Computed values

RuAl(100) (Pm-3m)/K2PtS2(011) (Immm) by r2SCAN+rVV10 -> shortest film–substrate distance 2.30 angstrom, potential step due to the interface dipole 2.90 eV
CdI2/WSi2N4 heterobilayer by r2SCAN+rVV10 with HSE06 band edges -> electron barrier from WSi2N4 into CdI2 -0.584 eV
ZrSe2(0001) (P-3m1) covered by InGaAs2(100) (P-4m2) [zincblende (110)] by r2SCAN+rVV10 with HSE06 band edges -> hole barrier from InGaAs2 into ZrSe2 0.607 eV, electron barrier from ZrSe2 into InGaAs2 0.321 eV
Ga3PO7(11-20) (R3m)/NaF(100) (Fm-3m) by r2SCAN+rVV10 -> W_sep 1.01 J/m², shortest film–substrate distance 1.89 angstrom, potential step due to the interface dipole 2.67 eV
Nb2SnC MAX phase (space group P63/mmc) by DFT-r2SCAN -> total magnetic moment per atom 0.00 μB per atom
Cu host with Ag solute at T = 400 K by DFT-r2SCAN -> intergranular segregation free energy -0.391 eV, minimum segregation energy -0.613 eV, solute misfit volume 6.21 Å3
Bi2In4S9(101) (P21/m) covered by LiH(100) (Fm-3m), coincidence cell 2 by r2SCAN+rVV10 with HSE06 band edges -> hole barrier from LiH into Bi2In4S9 0.216 eV, electron barrier from Bi2In4S9 into LiH 1.87 eV
Pt contact to SiGe(110) by r2SCAN with HSE06 band edges -> n-type Schottky barrier height 0.934 eV, p-type Schottky barrier height 0.100 eV
ZnS(110) (F-43m)/TiO2(101) (I41/amd) by r2SCAN+rVV10 -> W_sep 1.00 J/m², shortest film–substrate distance 1.99 angstrom, potential step due to the interface dipole 0.307 eV
Bi(0001) on Al2O3(11−20) (corundum structure) by r2SCAN+rVV10 (remark: this method failed a lab check: a work of adhesion's change between two substrates) -> W_sep 0.340 J/m², W_adh (upper limit 2 × metal surface energy) 0.344 J/m², Young contact angle θ_Y 83.9 °
Cu(111)/YVO4(110) by r2SCAN+rVV10 with HSE06 band edges -> n-type Schottky barrier height 0.374 eV
BaTiO3(100) (Amm2) covered by HfO2(001) (P42/nmc) by r2SCAN+rVV10 with HSE06 band edges -> hole barrier from HfO2 into BaTiO3 -0.832 eV, electron barrier from BaTiO3 into HfO2 1.96 eV